| crystal | symmetry | system | method | remark | result |
|---|---|---|---|---|---|
| a-Al₂O₃-coated a-InGaZnO₄ | - | Zn atom (bonded to 4 O at 1.95 to 2.17 Å and 1 F at 2.11 Å; bonded to the added F; 4.0 Å into the amorphous InGaZnO4 from the interface) at Sn on Ga's site with added F (charge 0; 2.8 Å into the amorphous InGaZnO4 from the interface) in a stack | HSE06 ΔSCF | atoms' shifts narrowly missed their lab check; one small model of the interface; includes a wider rearrangement of the stack | ΔEB(Zn 2p) referenced to the average line position inside the a-InGaZnO₄ layer without the defect -0.36 eV |
| zinc-blende gallium arsenide | - | gallium-nitrogen pair (Ga_As–N_As), charge 0, spin 1, about Cs symmetry, nucleus: As with 4 Ga at 2.45 to 2.47 Å, 4.02 Å from the atom with the most spin, mean of 2 alike, the lower in isotropic coupling's size of 2 such | r2SCAN on HSE06 geometries | the ground state is unsure | CQ(⁷⁵As) 8.60 MHz; atomic spin population (Voronoi partitioning) 0.043 electrons |
| the second intermediate in the aqueous cleavage of the Si-O bond of Si(OH)2F-OH by acid hydrolysis with H3O⁺ | - | 3 further explicit waters, etchant at 1 mol/L, associative path; at this point: adduct | ωB97M-V/SMD//B3LYP-D4 | - | Si-O Wiberg bond order (bond to the leaving group) 0.57; intrinsic atomic orbital (IAO) charge on the Si center 1.96 e; q_IAO(leaving O) -0.74 e |
| AlN(0001̄) surface with hydrogen adatoms | - | reaction Mg(C5H5)2(g) + H* → MgC5H5* + C5H6(g) (exchange with a surface group; the molecule's C atom bonds to the surface group's H atom, and the rest of the molecule stays on the surface) at a surface N atom, H on three top atoms in four, 1.00 nm² cell | transition-state theory on HSE06-D3(BJ)//r2SCAN+rVV10 | not checked against measurements; crowded by its periodic images | log10 of the rate constant in s⁻¹ from the adsorbed state at 1100 °C 8.7; log10 of the rate constant in s⁻¹ from the adsorbed state at 1350 °C 9.4; log10 of the rate constant in s⁻¹ from the adsorbed state at 1600 °C 10.0 |
| (001) surface of monoclinic ZrO₂, hydroxylated with 7.5 bridging OH per nm² | - | reaction O-H* + TaCl5 → O-TaCl4* + HCl (first ligand exchange), 1.07 nm² cell | transition-state theory on RPBE//r2SCAN+rVV10 | r2SCAN+rVV10 missed its lab check on barriers; a higher saddle may lie on the way; a lower path may exist; the saddle may be that of another motion | log k (k in s⁻¹) for crossing the barrier from an intermediate, 100 °C 0.2; log k (k in s⁻¹) for crossing the barrier from an intermediate, 200 °C 3.1; log k (k in s⁻¹) for crossing the barrier from an intermediate, 300 °C 5.0; log k (k in s⁻¹) for crossing the barrier from an intermediate, 400 °C 6.4 |
| polar Pca2₁ Hf₀.₅Zr₀.₅O₂ containing Sc on 12.5% of cation sites together with compensating O-site vacancies on 3.12% of O sites | - | (111) film at 0% biaxial strain, one quasi-random Hf14Zr14Sc4O62 cell, uniform polarization reversal with oxygen crossing the cation planes, through Pbcm | HSE06 on r2SCAN+rVV10 geometries | - | calculated electronic band gap (at the transition state) 4.73 eV |
| amorphous InGaZnO4 with 6.9 OH per nm² | - | band of the O-H stretch of OH bonded to two Zn (one mode per cell) at the reacting site before the step O-H* + WF6 → O-WF5* + HF, 1.2 nm² cell | rev-vdW-DF2 | such values missed their lab check in r2SCAN+rVV10; one small patch, and a learned potential made the glass | harmonic frequency 3507 1/cm |
| ruthenium aluminide (RuAl) | Pm3̄m | atomic hydrogen adsorbed on the (110) surface, unreconstructed, with the step along [1-11], on the vicinal (5 4 -1) surface with terraces 10.9 Å wide, one H per 10.3 Å of step, with H at the step, bonded to 1 Ru of the terrace and 1 Ru of the step's edge | GGA-PBEsol | - | Δz above the unrelaxed step-edge atoms 1.00 Å; signed horizontal distance from the ideal, unrelaxed step edge (downhill positive) -1.46 Å; minimum H-Ru distance 1.80 Å |